HISS gives interstitial O near the interface of amorphous Al2O3 on amorphous InGa3Zn2O8 (0.9 Å into the amorphous InGa3Zn2O8 from interface 2, bonded to 1 Al + 1 In + 1 O at charge +2, bonded to 1 Ga + 1 In + 1 Zn at charge -2) (remark: one site in one model; a metastable level in HSE06; the same calculation in HSE06 missed its lab check) a +1/0 CTL referenced to the VBM of amorphous InGa<sub>3</sub>Zn<sub>2</sub>O<sub>8</sub> of 1.01 eV.